DFT results

Q: What does r²SCAN give for Ca3Pd7P4 [C2/m]?
A: The 3d-projected local density of states at the Fermi level per eV per calcium atom is 0.23, the 4d-projected local density of states at the Fermi level per eV per palladium atom is 0.37 and the 3p-projected local density of states at the Fermi level per eV per phosphorus atom is 0.57.

Task: estimate the r²SCAN result for CoAl6Ge2 [P-62m].
Answer: 3d-projected local density of states at the Fermi level per eV per cobalt atom 0.19, 3p-projected local density of states at the Fermi level per eV per aluminum atom 0.10, 4s-projected local density of states at the Fermi level per eV per germanium atom 0.008 and 4p-projected local density of states at the Fermi level per eV per germanium atom 0.15

Task: estimate the r²SCAN+rVV10 result for FeZrTe2 [Pmna].
Answer: 3d-projected local density of states at the Fermi level per eV per iron atom 0.81, 4d-projected local density of states at the Fermi level per eV per zirconium atom 0.66, 5s-projected local density of states at the Fermi level per eV per tellurium atom 0.006 and 5p-projected local density of states at the Fermi level per eV per tellurium atom 0.16

Task: estimate the r²SCAN result for SrAuSi [P2_13].
Answer: 4d-projected local density of states at the Fermi level per eV per strontium atom 0.22, 5d-projected local density of states at the Fermi level per eV per gold atom 0.059 and 3p-projected local density of states at the Fermi level per eV per silicon atom 0.26

Task: estimate the r²SCAN result for LaMn5Ge3 [Cmcm].
Answer: 5d-projected local density of states at the Fermi level per eV per lanthanum atom 0.61, 4f-projected local density of states at the Fermi level per eV per lanthanum atom 0.074, 3d-projected local density of states at the Fermi level per eV per manganese atom 0.67, 4s-projected local density of states at the Fermi level per eV per germanium atom 0.010 and 4p-projected local density of states at the Fermi level per eV per germanium atom 0.15

Q: What does r²SCAN give for BaNiRhAs2 [I-4m2]?
A: The 5d-projected local density of states at the Fermi level per eV per barium atom is 0.57, the 3d-projected local density of states at the Fermi level per eV per nickel atom is 1.06, the 4d-projected local density of states at the Fermi level per eV per rhodium atom is 1.03, the 4s-projected local density of states at the Fermi level per eV per arsenic atom is 0.032 and the 4p-projected local density of states at the Fermi level per eV per arsenic atom is 0.54.

Task: estimate the r²SCAN result for Ca2Cu4GaSi3 [P-4m2].
Answer: 3d-projected local density of states at the Fermi level per eV per calcium atom 0.32, 3d-projected local density of states at the Fermi level per eV per copper atom 0.13, 4s-projected local density of states at the Fermi level per eV per gallium atom 0.073, 4p-projected local density of states at the Fermi level per eV per gallium atom 0.35 and 3p-projected local density of states at the Fermi level per eV per silicon atom 0.49

Task: estimate the r²SCAN result for Ba2Pt2Ge [C2/c].
Answer: 5d-projected local density of states at the Fermi level per eV per barium atom 0.38, 5d-projected local density of states at the Fermi level per eV per platinum atom 0.23, 4s-projected local density of states at the Fermi level per eV per germanium atom 0.035 and 4p-projected local density of states at the Fermi level per eV per germanium atom 0.61